Computed values

optB88-vdW run on SrZn3Sb3 [R-3, rhombohedral], neutral interstitial Zn, 28-atom cell finished: electronic density of states near the Fermi level (within about 0.4 eV) = 0.240 states/eV per atom